* monoclinic HfO2 [P21/c], Sc on Hf's site next to W on Hf's site, charge -1, spin 1, about C1 symmetry, nucleus: O with 1 W at 1.99 Å, 1 Hf at 2.03 Å and 1 Sc at 2.17 Å, 1.99 Å from the atom with the most spin: DD-PBE0 on HSE06 geometries a_iso(¹⁷O) -0.02 MHz, A_dip(¹⁷O) (A∥ = A_iso + 2A_dip) -2.69 MHz, ¹⁷O NQCC -2.44 MHz, net unpaired spin inside the atomic Voronoi polyhedron 0.063 electrons